Computed values

* orthorhombic AuZr<sub>2</sub>C(100) surface (Cmcm), 4.9 Å thin film: HISS electronic DOS in a window of about ±0.2 eV centered on the Fermi energy 0.387 states/eV per atom
* monoclinic InPd(100) surface (C2/m), 17.7 Å thin film: DFT (PBEsol) electronic DOS in a window of about ±0.2 eV centered on the Fermi energy 0.451 states/eV per atom
* tetragonal Mo<sub>4</sub>V<sub>3</sub>(100) surface (I4/mmm), 6.1 Å thin film: r2SCAN meta-GGA electronic DOS in a window of about ±0.2 eV centered on the Fermi energy 1.104 states/eV per atom
* tetragonal Au<sub>4</sub>Pd<sub>4</sub>Hf(001) surface (I4/mmm), 3.9 Å thin film: DFT (PBEsol) (remark: doubtful) electronic DOS in a window of about ±0.2 eV centered on the Fermi energy 0.302 states/eV per atom
* tetragonal Al<sub>3</sub>CuRu<sub>2</sub>(100) surface (P4/nmm), 8.5 Å thin film: r2SCAN meta-GGA electronic DOS in a window of about ±0.2 eV centered on the Fermi energy 0.461 states/eV per atom
* TaV2Si6 (C222): r2SCAN+SOC electronic DOS in a window of about ±0.2 eV centered on the Fermi energy 0.450 states/eV per atom
* tetragonal Ru<sub>3</sub>TaSi<sub>2</sub> (P4/mmm): EV93 electronic DOS in a window of about ±0.2 eV centered on the Fermi energy 0.521 states/eV per atom
* YbIr (Pm-3m), (110) surface, 9.3 Å film: r2SCAN meta-GGA (remark: doubtful) electronic DOS in a window of about ±0.2 eV centered on the Fermi energy 3.617 states/eV per atom
* Hf4TaN4 (I4/m), (001) surface, 6.8 Å film: DFT (PBEsol) electronic DOS in a window of about ±0.2 eV centered on the Fermi energy 0.475 states/eV per atom
* hexagonal InAg<sub>2</sub>Ca (P6<sub>3</sub>/mmc): DFT (PBEsol) electronic DOS in a window of about ±0.2 eV centered on the Fermi energy 0.423 states/eV per atom, G<sub>H</sub> 26.68 GPa, Young's modulus (Voigt–Reuss–Hill average) 70.30 GPa, stiffness matrix element C11 112.0 GPa, stiffness matrix element C12 56.81 GPa, stiffness matrix element C13 37.43 GPa
* Hf2Zn2Ga (Cmmm), (110) surface, 8.0 Å film: HSE06 hybrid DFT electronic DOS in a window of about ±0.2 eV centered on the Fermi energy 0.643 states/eV per atom
* tetragonal AlCo<sub>2</sub>W(110) surface (P4/mmm), 5.7 Å thin film: r2SCAN+rVV10 electronic DOS in a window of about ±0.2 eV centered on the Fermi energy 0.850 states/eV per atom
* rhombohedral Al<sub>6</sub>NiCo (R3m): r2SCAN+rVV10 electronic DOS in a window of about ±0.2 eV centered on the Fermi energy 0.482 states/eV per atom, spin polarization near the Fermi level -25.29 %, largest local magnetic moment (spin contribution) 1.779 μ_B
* hexagonal AlZn<sub>4</sub>Pt<sub>2</sub>Si(11-20) surface (P-6m2), 10.4 Å thin film: EV93 electronic DOS in a window of about ±0.2 eV centered on the Fermi energy 0.261 states/eV per atom
* orthorhombic CuPd<sub>8</sub>Si<sub>2</sub>(001) surface (Immm), 17.1 Å thin film: DFT (PBEsol) electronic DOS in a window of about ±0.2 eV centered on the Fermi energy 0.477 states/eV per atom
* Pd2Au2AgCu2 (C2/m), (001) surface, 11.8 Å film: HSE06 hybrid DFT electronic DOS in a window of about ±0.2 eV centered on the Fermi energy 0.224 states/eV per atom
* hexagonal PtNbGe (P-6m2): HSE06 hybrid DFT electronic DOS in a window of about ±0.2 eV centered on the Fermi energy 0.548 states/eV per atom, avg. Fermi velocity v<sub>F</sub> 4.368 10⁵ m/s
* tetragonal Ag<sub>4</sub>Au(110) surface (I4/m), 4.5 Å thin film: WC+SOC electronic DOS in a window of about ±0.2 eV centered on the Fermi energy 0.249 states/eV per atom
* tetragonal RhIr<sub>2</sub>Cr(100) surface (I-4m2), 5.6 Å thin film: r2SCAN+rVV10 electronic DOS in a window of about ±0.2 eV centered on the Fermi energy 1.051 states/eV per atom, spin polarization near the Fermi level 30.29 %, largest local magnetic moment (spin contribution) 3.473 μ_B
* cubic AgAuSb(110) surface (F-43m), 9.1 Å thin film: HSEsol (remark: doubtful) electronic DOS in a window of about ±0.2 eV centered on the Fermi energy 0.308 states/eV per atom
* CaY2Ru (P4/mmm): rev-vdW-DF2 electronic DOS in a window of about ±0.2 eV centered on the Fermi energy 0.721 states/eV per atom
* In8Al, (100) film, about 10 Å thick, with Ga for the outermost In: HSE06 hybrid DFT electronic DOS in a window of about ±0.2 eV centered on the Fermi energy 0.394 states/eV per atom
* tetragonal Ag<sub>2</sub>La<sub>4</sub>O(001) surface (I4/mmm), 15.1 Å thin film: HSEsol electronic DOS in a window of about ±0.2 eV centered on the Fermi energy 0.619 states/eV per atom
* tetragonal AlRh<sub>2</sub>Nb(110) surface (P4/mmm), 6.1 Å thin film: TM electronic DOS in a window of about ±0.2 eV centered on the Fermi energy 0.658 states/eV per atom